Computed values

Ge1 S2 Sc3 (space group Immm) by PBEsol => net spin moment 0.00 μ_B/atom
rubidium hydrosulfide (RbSH) (space group P21/m) by r2SCAN => net spin moment 0.00 μ_B/atom
Ac1 Ni1 Zn2 (space group Cmcm) by r2SCAN => net spin moment 0.00 μ_B/atom
Cu2 In1 Sr2 (space group Immm) by r2SCAN => net spin moment 0.00 μ_B/atom